Relaxed structures from a DFT study of Mn on Al's site at the Al core of the perfect 60° dislocation in AlAs (F-43m)

They can include metastable forms and reference structures, such as a clean host or a free molecule. Learned potentials proposed many of the starting structures, and made any amorphous part.

The defect in the dipole's cell (Al287As288Mn, charge -1, net moment 5 μB), relaxed in r2SCAN:
576
Lattice="18.933 -19.7561 -0.9002 22.6942 19.7561 0.4501 0 0 16.0645" pbc="T T T"
As 24.827 -0.436 -0.275
As 23.01 -3.71 -0.024
Al 18.328 -2.872 -0.032
Al 25.318 -2.875 -0.024
As 20.879 -6.993 0.144
Al 23.187 -6.174 0.114
As 16.088 -3.745 0.067
As 30.243 -3.466 0.102
As 20.664 -16.877 0.214
Al 23.036 -16.043 0.208
As 23.201 -13.574 0.23
Al 25.561 -12.78 0.238
As 25.612 -10.291 0.21
Al 20.939 -9.456 0.212
Al 27.953 -9.452 0.24
As 27.951 -6.944 0.167
Al 16.266 -6.189 0.218
Al 30.275 -5.984 0.217
Al 16.145 -16.045 0.276
As 16.295 -13.59 0.334
Al 18.596 -12.747 0.267
As 18.634 -10.289 0.265
Al 14.069 -9.487 0.392
As 14.008 -7.059 0.398
Al 11.623 -3.007 0.427
Mn 32.783 -2.756 0.45
As 11.118 -0.627 0.356
As 11.781 -10.301 0.519
Al 9.46 -6.374 0.628
As 40.478 -0.439 0.616
As 7.14 -7.059 0.737
Al 35.984 0.463 0.663
As 9.45 -3.99 0.757
As 33.664 -0.346 0.751
As 36.54 2.878 0.795
Al 5.163 -2.841 0.891
Al 34.489 7.043 0.909
Al 32.192 3.95 0.959
As 32.169 6.351 1.012
As 5.744 -0.427 1.086
Al 8.184 0.342 1.082
Al 1.215 0.442 1.057
As 8.855 2.759 1.131
As 29.933 3.106 1.074
Al 29.844 10.285 1.114
Al 11.359 3.467 1.243
As 11.333 6.014 1.224
Al 27.586 7.077 1.179
As 13.675 9.462 1.233
As 27.544 9.501 1.205
As 25.331 6.184 1.298
Al 13.664 6.943 1.291
As 20.683 9.449 1.328
Al 16.022 10.292 1.305
Al 22.99 10.291 1.301
As 23.047 12.749 1.333
As 16.085 12.773 1.307
Al 25.352 13.609 1.292
As 16.251 2.845 1.42
Al 18.562 3.687 1.449
Al 25.467 3.737 1.357
As 18.414 6.153 1.363
Al 20.723 6.986 1.356
Al 18.442 13.577 1.351
As 18.651 16.04 1.413
As 25.537 16.063 1.375
Al 21.023 16.881 1.419
As 14.414 -0.524 1.52
As 23.223 2.857 1.456
Al 16.658 0.393 1.623
As 21.361 -0.438 1.708
As 28.282 -0.374 1.716
Al 23.628 0.418 1.694
As 19.513 -3.713 1.999
As 26.584 -3.663 2.036
Al 21.793 -2.879 1.957
Al 30.299 0.889 1.968
As 24.393 -6.983 2.138
Al 19.703 -6.169 2.146
Al 14.915 -2.912 2.055
Al 28.931 -2.796 2.052
Al 19.551 -16.039 2.231
Al 22.053 -12.745 2.24
As 22.104 -10.277 2.222
Al 24.434 -9.46 2.209
As 17.422 -7.011 2.227
Al 26.722 -6.143 2.153
As 17.224 -16.905 2.271
As 19.726 -13.577 2.268
As 29.128 -10.321 2.265
Al 17.492 -9.461 2.279
As 31.486 -6.872 2.252
Al 15.194 -12.739 2.355
As 15.205 -10.3 2.386
Al 12.863 -6.263 2.423
Al 33.878 -6.095 2.417
As 12.738 -3.845 2.416
Al 10.631 -9.532 2.549
As 34.069 -3.641 2.471
Al 36.462 -2.876 2.539
As 10.603 -7.129 2.611
Al 39.404 0.416 2.638
As 37.046 -0.444 2.651
Al 32.706 0.715 2.738
Al 6.051 -6.214 2.767
Al 8.445 -3.101 2.802
Al 35.521 3.791 2.82
As 6.133 -3.78 2.876
As 35.594 6.219 2.899
As 33.225 3.092 2.952
Al 31.032 7.11 3.042
As 9.014 -0.729 3.106
As 2.296 -0.411 3.06
Al 4.675 0.441 3.09
As 5.243 2.872 3.114
Al 7.677 3.63 3.136
Al 28.786 3.898 3.107
As 30.996 9.518 3.102
As 7.789 6.122 3.152
As 28.742 6.309 3.17
Al 10.164 6.909 3.214
Al 26.414 10.315 3.229
Al 12.512 10.356 3.22
As 12.664 2.734 3.282
As 14.886 6.133 3.319
Al 24.178 7.008 3.311
As 17.195 9.448 3.319
As 24.129 9.459 3.301
Al 19.524 10.275 3.337
As 26.442 12.753 3.283
Al 13.129 0.269 3.428
As 26.615 2.902 3.368
Al 14.992 3.647 3.39
As 21.894 6.159 3.367
Al 17.218 6.972 3.359
As 19.592 12.741 3.355
Al 21.921 13.581 3.351
As 22.132 16.041 3.417
Al 24.467 16.914 3.397
As 19.771 2.86 3.479
Al 22.053 3.702 3.45
As 17.885 -0.439 3.675
As 24.831 -0.434 3.741
Al 20.156 0.413 3.678
Al 27.065 0.487 3.677
As 23.011 -3.708 3.997
Al 18.328 -2.872 3.985
Al 25.318 -2.872 4
Al 23.189 -6.173 4.132
As 16.088 -3.745 4.083
As 30.36 -3.427 4.136
As 20.668 -16.875 4.232
Al 23.039 -16.04 4.225
As 23.206 -13.569 4.247
As 25.621 -10.28 4.226
Al 20.939 -9.457 4.228
As 20.88 -6.993 4.162
As 27.974 -6.919 4.183
Al 16.266 -6.188 4.235
Al 30.316 -5.985 4.234
Al 16.136 -16.056 4.29
As 16.29 -13.598 4.349
Al 18.593 -12.751 4.283
Al 25.566 -12.773 4.254
As 18.633 -10.291 4.282
Al 27.965 -9.438 4.255
Al 14.069 -9.486 4.409
As 14.008 -7.059 4.415
Al 11.623 -3.007 4.443
Al 32.939 -2.776 4.445
As 11.118 -0.627 4.372
As 11.781 -10.299 4.537
Al 9.46 -6.374 4.644
As 40.486 -0.439 4.637
As 33.584 -0.36 4.725
Al 35.975 0.428 4.662
As 7.14 -7.059 4.753
As 9.45 -3.99 4.772
As 36.524 2.854 4.807
Al 5.163 -2.841 4.907
Al 34.489 7.045 4.926
Al 32.187 3.96 4.982
As 32.168 6.36 5.034
As 5.743 -0.427 5.102
Al 8.182 0.342 5.098
Al 1.222 0.444 5.076
As 8.855 2.759 5.147
As 29.928 3.12 5.094
Al 29.844 10.286 5.13
As 11.333 6.013 5.24
Al 27.585 7.078 5.196
As 13.674 9.46 5.246
As 27.544 9.501 5.221
Al 11.359 3.466 5.259
As 25.331 6.184 5.315
Al 13.664 6.941 5.305
As 20.684 9.448 5.344
Al 16.024 10.279 5.323
Al 22.991 10.29 5.317
As 23.048 12.749 5.349
As 16.093 12.757 5.324
Al 25.353 13.608 5.308
As 16.251 2.845 5.435
Al 25.466 3.737 5.374
As 18.414 6.153 5.378
Al 20.724 6.985 5.372
Al 18.449 13.572 5.369
As 18.675 16.035 5.436
As 25.536 16.062 5.391
Al 21.04 16.881 5.441
As 14.414 -0.524 5.536
As 23.222 2.858 5.472
Al 18.562 3.687 5.465
Al 16.658 0.393 5.638
As 21.363 -0.438 5.724
As 28.276 -0.369 5.736
Al 23.63 0.419 5.709
As 19.513 -3.713 6.016
As 26.623 -3.654 6.043
Al 21.793 -2.878 5.975
Al 30.266 0.919 6.018
Al 14.914 -2.912 6.071
Al 28.978 -2.772 6.081
Al 19.55 -16.038 6.247
As 22.108 -10.274 6.238
Al 24.438 -9.455 6.225
As 17.422 -7.012 6.243
As 24.403 -6.977 6.153
Al 19.703 -6.169 6.162
Al 26.733 -6.135 6.17
As 17.22 -16.904 6.287
As 19.726 -13.576 6.284
Al 22.054 -12.743 6.255
As 29.126 -10.321 6.281
Al 17.491 -9.463 6.295
As 31.485 -6.885 6.276
Al 15.191 -12.743 6.371
As 15.204 -10.304 6.402
Al 12.862 -6.263 6.439
Al 33.872 -6.134 6.423
As 12.737 -3.845 6.432
As 34.038 -3.652 6.487
Al 36.476 -2.872 6.541
Al 10.63 -9.531 6.565
As 10.602 -7.129 6.628
Al 39.401 0.418 6.65
As 37.028 -0.442 6.666
Al 6.051 -6.214 6.783
Al 8.445 -3.102 6.818
Al 32.666 0.692 6.77
Al 35.52 3.781 6.833
As 6.133 -3.78 6.891
As 35.591 6.21 6.913
As 33.227 3.066 6.957
As 9.013 -0.729 7.122
As 2.299 -0.411 7.08
Al 4.676 0.442 7.109
As 5.244 2.872 7.131
Al 28.781 3.904 7.127
Al 31.03 7.113 7.062
As 30.995 9.521 7.12
Al 7.677 3.63 7.153
As 7.789 6.123 7.168
As 28.74 6.314 7.189
Al 10.163 6.908 7.23
Al 12.513 10.341 7.237
Al 26.414 10.313 7.246
As 12.664 2.733 7.298
As 14.886 6.132 7.334
Al 24.179 7.007 7.328
As 17.197 9.442 7.337
As 24.129 9.458 7.317
As 26.443 12.751 7.3
Al 13.13 0.268 7.444
As 26.613 2.902 7.386
Al 14.992 3.646 7.406
As 21.894 6.158 7.383
Al 17.219 6.967 7.376
Al 19.526 10.271 7.354
As 19.596 12.737 7.373
Al 21.925 13.579 7.368
As 22.14 16.038 7.439
Al 24.473 16.914 7.416
As 19.771 2.859 7.495
Al 22.053 3.702 7.467
As 17.884 -0.439 7.691
Al 20.156 0.412 7.694
Al 27.059 0.487 7.702
As 24.829 -0.435 7.757
As 23.023 -3.706 8.009
Al 18.325 -2.872 8
Al 25.336 -2.87 8.01
Al 23.193 -6.171 8.147
As 16.086 -3.746 8.098
As 20.664 -16.876 8.247
Al 23.037 -16.04 8.241
As 25.622 -10.279 8.242
Al 20.94 -9.456 8.244
As 20.883 -6.992 8.177
As 27.975 -6.92 8.202
As 30.358 -3.427 8.17
Al 16.134 -16.057 8.307
As 23.205 -13.569 8.263
Al 18.593 -12.751 8.299
Al 25.565 -12.773 8.27
As 18.634 -10.291 8.297
Al 27.966 -9.44 8.273
Al 16.265 -6.19 8.25
Al 30.317 -5.993 8.261
As 16.289 -13.599 8.365
Al 14.068 -9.489 8.424
As 14.007 -7.061 8.43
As 11.118 -0.628 8.386
Al 11.623 -3.007 8.459
Al 32.906 -2.766 8.48
As 11.78 -10.303 8.552
Al 9.459 -6.373 8.661
As 33.575 -0.363 8.748
As 40.475 -0.438 8.652
Al 35.969 0.429 8.686
As 7.139 -7.058 8.77
As 9.449 -3.99 8.789
As 36.522 2.853 8.823
Al 5.166 -2.842 8.924
Al 34.488 7.04 8.941
Al 32.19 3.945 8.991
As 32.169 6.346 9.046
As 5.745 -0.427 9.119
Al 8.184 0.342 9.115
Al 1.216 0.444 9.091
As 29.928 3.113 9.108
Al 29.843 10.287 9.148
As 8.855 2.759 9.164
Al 27.585 7.076 9.217
As 27.543 9.5 9.24
Al 11.359 3.466 9.275
As 11.333 6.013 9.256
As 25.33 6.184 9.332
Al 13.665 6.938 9.323
As 13.676 9.457 9.265
Al 16.025 10.278 9.336
Al 22.992 10.288 9.333
As 16.091 12.763 9.339
Al 25.355 13.607 9.324
Al 25.466 3.737 9.393
As 18.416 6.149 9.395
Al 20.724 6.983 9.388
As 20.685 9.445 9.361
As 23.05 12.746 9.365
Al 18.451 13.568 9.384
As 18.66 16.034 9.449
As 25.542 16.061 9.408
As 16.251 2.844 9.451
As 23.222 2.857 9.488
Al 18.563 3.684 9.481
Al 21.034 16.881 9.453
As 14.414 -0.525 9.552
As 21.361 -0.439 9.739
Al 16.658 0.393 9.655
Al 23.628 0.419 9.727
As 28.272 -0.373 9.757
As 19.512 -3.714 10.028
Al 21.792 -2.879 9.984
Al 30.259 0.916 10.045
As 26.62 -3.656 10.06
Al 14.914 -2.912 10.087
Al 28.975 -2.775 10.121
Al 24.438 -9.456 10.242
As 24.402 -6.978 10.169
Al 19.702 -6.17 10.176
Al 26.732 -6.137 10.189
As 17.217 -16.905 10.304
Al 19.548 -16.039 10.263
As 19.725 -13.577 10.3
Al 22.053 -12.744 10.272
As 22.107 -10.274 10.254
As 29.126 -10.323 10.299
Al 17.49 -9.463 10.31
As 17.421 -7.013 10.258
As 31.484 -6.888 10.299
Al 15.19 -12.744 10.387
As 15.204 -10.304 10.418
Al 33.87 -6.136 10.445
As 12.737 -3.846 10.448
Al 12.862 -6.264 10.455
As 34.033 -3.654 10.489
Al 10.63 -9.533 10.58
As 10.602 -7.13 10.643
Al 36.47 -2.873 10.563
As 37.018 -0.442 10.689
Al 39.394 0.417 10.669
Al 6.051 -6.213 10.801
Al 8.446 -3.102 10.835
Al 32.657 0.689 10.802
As 6.134 -3.78 10.909
Al 35.519 3.78 10.852
As 35.591 6.209 10.929
As 33.227 3.063 10.971
As 9.014 -0.729 11.138
As 2.297 -0.411 11.093
Al 4.675 0.441 11.123
As 5.243 2.872 11.146
Al 31.031 7.108 11.074
As 30.995 9.517 11.134
Al 7.677 3.63 11.168
Al 28.788 3.892 11.152
As 7.789 6.122 11.184
As 28.743 6.304 11.207
Al 10.163 6.906 11.246
As 12.664 2.733 11.314
Al 24.177 7.007 11.345
As 17.198 9.44 11.349
As 24.129 9.458 11.334
Al 12.512 10.338 11.256
Al 26.413 10.314 11.263
As 26.443 12.752 11.317
As 26.614 2.899 11.404
Al 14.992 3.645 11.422
As 14.886 6.131 11.351
As 21.894 6.158 11.401
Al 17.219 6.966 11.39
Al 19.526 10.271 11.369
As 19.596 12.737 11.389
Al 21.925 13.579 11.382
As 22.138 16.038 11.45
Al 24.472 16.914 11.429
Al 13.13 0.268 11.46
As 19.771 2.858 11.512
Al 22.053 3.701 11.485
As 17.884 -0.44 11.707
Al 20.155 0.411 11.71
Al 27.06 0.484 11.727
As 24.827 -0.435 11.773
As 23.007 -3.71 12.018
Al 18.328 -2.873 12.015
Al 25.314 -2.874 12.018
As 16.087 -3.746 12.114
As 20.878 -6.994 12.192
As 27.972 -6.923 12.219
Al 23.187 -6.174 12.161
As 30.352 -3.43 12.196
As 20.665 -16.876 12.262
Al 16.133 -16.057 12.326
Al 23.037 -16.04 12.257
As 23.204 -13.57 12.278
Al 18.592 -12.752 12.315
Al 25.565 -12.774 12.287
As 18.632 -10.292 12.313
As 25.62 -10.282 12.258
Al 20.938 -9.458 12.259
Al 27.964 -9.441 12.291
Al 16.265 -6.189 12.266
Al 30.314 -5.99 12.284
As 16.288 -13.599 12.382
Al 14.068 -9.488 12.44
As 14.007 -7.06 12.446
As 11.119 -0.628 12.404
Al 11.624 -3.008 12.476
Al 32.927 -2.784 12.517
As 11.78 -10.303 12.567
Al 9.46 -6.374 12.677
As 40.479 -0.439 12.665
Al 35.959 0.429 12.715
As 7.14 -7.059 12.786
As 9.45 -3.99 12.805
As 33.56 -0.362 12.781
As 36.52 2.854 12.842
Al 5.163 -2.842 12.941
Al 32.189 3.946 13.006
Al 34.488 7.041 12.957
As 5.744 -0.427 13.135
Al 8.183 0.341 13.13
Al 1.217 0.443 13.106
As 29.937 3.087 13.128
As 32.168 6.348 13.059
As 8.854 2.759 13.179
Al 27.585 7.077 13.23
Al 29.844 10.285 13.163
Al 11.359 3.465 13.291
As 11.332 6.011 13.272
As 25.331 6.184 13.348
Al 13.664 6.938 13.339
As 13.674 9.455 13.283
As 27.544 9.501 13.255
Al 16.025 10.274 13.348
Al 22.99 10.29 13.35
Al 25.352 13.608 13.341
Al 25.466 3.737 13.41
As 18.414 6.153 13.412
Al 20.723 6.985 13.405
As 20.684 9.447 13.378
As 23.048 12.748 13.382
As 16.093 12.75 13.351
Al 18.447 13.572 13.398
As 25.537 16.062 13.424
As 16.251 2.845 13.468
As 23.222 2.856 13.505
Al 18.562 3.687 13.498
As 18.666 16.036 13.463
Al 21.034 16.88 13.466
As 14.414 -0.525 13.569
Al 16.658 0.393 13.671
Al 23.626 0.417 13.744
As 21.36 -0.439 13.756
As 28.281 -0.378 13.771
As 19.512 -3.714 14.046
Al 21.792 -2.88 14.002
As 26.577 -3.666 14.059
Al 14.915 -2.912 14.103
Al 28.92 -2.803 14.133
Al 30.28 0.896 14.101
As 24.391 -6.985 14.184
Al 19.702 -6.17 14.193
Al 26.718 -6.145 14.203
As 17.22 -16.907 14.319
Al 19.548 -16.041 14.278
As 19.724 -13.578 14.315
Al 22.052 -12.746 14.287
As 22.103 -10.278 14.269
As 29.126 -10.325 14.315
Al 17.491 -9.462 14.326
Al 24.433 -9.462 14.257
As 17.421 -7.012 14.274
As 31.486 -6.883 14.316
Al 15.192 -12.741 14.403
As 15.204 -10.302 14.434
Al 33.878 -6.111 14.445
Al 12.862 -6.264 14.471
As 12.738 -3.845 14.465
As 34.045 -3.664 14.504
Al 10.631 -9.533 14.597
Al 36.441 -2.88 14.569
As 10.603 -7.13 14.66
As 37.028 -0.446 14.704
Al 39.392 0.413 14.68
Al 6.051 -6.214 14.816
As 6.133 -3.78 14.925
Al 8.446 -3.102 14.85
Al 32.693 0.687 14.874
Al 35.52 3.786 14.87
As 35.592 6.215 14.946
As 33.227 3.074 14.984
As 2.296 -0.411 15.109
Al 4.674 0.441 15.139
Al 31.032 7.109 15.089
As 30.996 9.517 15.15
As 9.014 -0.729 15.154
As 5.242 2.871 15.162
Al 7.676 3.629 15.184
Al 28.789 3.896 15.157
As 7.788 6.121 15.2
As 28.743 6.308 15.219
As 12.664 2.733 15.331
Al 10.162 6.907 15.262
As 24.128 9.459 15.35
Al 12.511 10.348 15.271
Al 26.413 10.315 15.278
As 26.442 12.753 15.333
As 26.617 2.899 15.417
Al 14.992 3.646 15.439
As 14.886 6.133 15.368
As 21.894 6.159 15.416
Al 17.217 6.972 15.409
Al 24.178 7.008 15.361
As 17.194 9.448 15.37
Al 19.523 10.275 15.385
As 19.592 12.74 15.405
Al 21.92 13.581 15.399
Al 24.467 16.914 15.446
Al 13.129 0.268 15.476
As 19.771 2.859 15.528
Al 22.053 3.702 15.5
As 22.132 16.04 15.468
As 17.884 -0.439 15.724
Al 20.155 0.412 15.727
Al 27.06 0.482 15.733
